[r2SCAN+rVV10] C12H12Ho2N2O16 (P-1, triclinic): Pugh ratio (K/G) = 2.10, P-wave velocity V_P = 4.41 km s⁻¹, transverse speed of sound = 2.38 km s⁻¹, Debye velocity = 2.66 km s⁻¹, θ_Debye = 372 K, κ_min = 1.1 W/mK
[r²SCAN] VWMo3 (Cmcm) (remark: metallic, and in good metals electrons carry most of the heat): Pugh ratio (K/G) = 2.23, P-wave velocity V_P = 6.11 km s⁻¹, transverse speed of sound = 3.24 km s⁻¹, Debye velocity = 3.62 km s⁻¹, θ_Debye = 435 K, κ_min = 1.1 W/mK
[r²SCAN] Fe1 Ga1 Sc1 (Imma, orthorhombic) (remark: metallic, and in good metals electrons carry most of the heat): Pugh ratio (K/G) = 1.64, P-wave velocity V_P = 5.63 km s⁻¹, transverse speed of sound = 3.26 km s⁻¹, Debye velocity = 3.62 km s⁻¹, θ_Debye = 430 K, κ_min = 1.1 W/mK
[r²SCAN] Fe2 Ir5 Ni1 (I4/mmm, tetragonal) (remark: metallic, and in good metals electrons carry most of the heat): Pugh ratio (K/G) = 1.87, P-wave velocity V_P = 5.32 km s⁻¹, transverse speed of sound = 2.97 km s⁻¹, Debye velocity = 3.31 km s⁻¹, θ_Debye = 415 K, κ_min = 1.1 W/mK
[r²SCAN] O5 Pb1 Ti2 (Pmmn, orthorhombic): Pugh ratio (K/G) = 1.49, P-wave velocity V_P = 4.23 km s⁻¹, transverse speed of sound = 2.52 km s⁻¹, Debye velocity = 2.79 km s⁻¹, θ_Debye = 347 K, κ_min = 0.90 W/mK
[r²SCAN] Au1 Pt9 Ti2 (P4/mmm, tetragonal) (remark: metallic, and in good metals electrons carry most of the heat): Pugh ratio (K/G) = 2.86, P-wave velocity V_P = 4.40 km s⁻¹, transverse speed of sound = 2.15 km s⁻¹, Debye velocity = 2.42 km s⁻¹, θ_Debye = 290 K, κ_min = 0.79 W/mK
[r²SCAN] Co5Ir4 (I4/mmm) (remark: metallic, and in good metals electrons carry most of the heat): Pugh ratio (K/G) = 2.14, P-wave velocity V_P = 5.25 km s⁻¹, transverse speed of sound = 2.81 km s⁻¹, Debye velocity = 3.14 km s⁻¹, θ_Debye = 403 K, κ_min = 1.1 W/mK
[r2SCAN+rVV10] WMo3Te2Se6 (P3m1): Pugh ratio (K/G) = 1.40, P-wave velocity V_P = 3.51 km s⁻¹, transverse speed of sound = 2.13 km s⁻¹, Debye velocity = 2.35 km s⁻¹, θ_Debye = 250 K, κ_min = 0.55 W/mK
[r²SCAN] ZnGa2Se3S (P1): Pugh ratio (K/G) = 1.61, P-wave velocity V_P = 4.18 km s⁻¹, transverse speed of sound = 2.44 km s⁻¹, Debye velocity = 2.70 km s⁻¹, θ_Debye = 281 K, κ_min = 0.62 W/mK
[r²SCAN] Ba1 F4 (P21/m, monoclinic): Pugh ratio (K/G) = 2.84, P-wave velocity V_P = 4.35 km s⁻¹, transverse speed of sound = 2.13 km s⁻¹, Debye velocity = 2.39 km s⁻¹, θ_Debye = 295 K, κ_min = 0.82 W/mK
[r²SCAN] Cu2 Ga2 Ir1 Ni1 Ti2 (P-4m2, tetragonal) (remark: metallic, and in good metals electrons carry most of the heat): Pugh ratio (K/G) = 3.94, P-wave velocity V_P = 5.04 km s⁻¹, transverse speed of sound = 2.19 km s⁻¹, Debye velocity = 2.48 km s⁻¹, θ_Debye = 311 K, κ_min = 0.93 W/mK
[r²SCAN] Ag3OF (C2/m): Pugh ratio (K/G) = 7.22, P-wave velocity V_P = 3.39 km s⁻¹, transverse speed of sound = 1.16 km s⁻¹, Debye velocity = 1.32 km s⁻¹, θ_Debye = 159 K, κ_min = 0.52 W/mK
[r²SCAN] O7 P2 Ta1 (P21, monoclinic): Pugh ratio (K/G) = 1.93, P-wave velocity V_P = 5.14 km s⁻¹, transverse speed of sound = 2.85 km s⁻¹, Debye velocity = 3.17 km s⁻¹, θ_Debye = 392 K, κ_min = 1.0 W/mK
[r2SCAN+rVV10] C6H4CsNO3 (P21/c, monoclinic): Pugh ratio (K/G) = 3.02, P-wave velocity V_P = 3.37 km s⁻¹, transverse speed of sound = 1.62 km s⁻¹, Debye velocity = 1.82 km s⁻¹, θ_Debye = 236 K, κ_min = 0.70 W/mK
[r2SCAN+rVV10] Au4 Ba3 Sb2 (C2/m, monoclinic) (remark: metallic, and in good metals electrons carry most of the heat): Pugh ratio (K/G) = 2.16, P-wave velocity V_P = 3.12 km s⁻¹, transverse speed of sound = 1.67 km s⁻¹, Debye velocity = 1.86 km s⁻¹, θ_Debye = 179 K, κ_min = 0.37 W/mK
[r2SCAN+rVV10] C24H28O11S2 (C2, monoclinic): Pugh ratio (K/G) = 2.99, P-wave velocity V_P = 3.49 km s⁻¹, transverse speed of sound = 1.68 km s⁻¹, Debye velocity = 1.88 km s⁻¹, θ_Debye = 264 K, κ_min = 0.84 W/mK